According to LAK on r2SCAN geometries, an O atom (bonded to 3 In and 1 Zn; 3.59 Å from the defect) at interstitial H (charge -1; as a hydroxyl; nearest metals Ga at 2.5 Å, Zn at 2.5 Å, Ga at 2.9 Å, Zn at 2.9 Å and Zn at 3.2 Å) in low-density non-crystalline InGaZnO4 (mass density 4.75 g/cm³) (remark: such values missed their lab check; a learned potential made the glass; metals trap two of the electrons, and in HSE06 such forms are almost never as stable as charge +1; includes a lasting rearrangement of the glass; the sign means little, as η is near 1) has a ¹⁷O quadrupolar coupling constant C_Q of -2.89 MHz.